Calculated properties

[r2SCAN+rVV10] HfMo2(111) [Fd-3m] grown on HfO2(111) [Fm-3m] (remark: this method failed a lab check: work of separation): W_sep = 2.20 J/m2